DFT results

At the r2SCAN+SOC level, intermetallic Ni12GaSn3 (#123) shows a magnetic anisotropy energy density of -0.058 MJ/m³ and a magnetocrystalline anisotropy energy of -0.014 meV per magnetic atom. At the r2SCAN+rVV10 shifted to the HSE06 gap level, CsLiPuCl4 (cesium lithium plutonium chloride) (#11) shows an α at 589 nm (direct transitions only) of 5.6 per μm.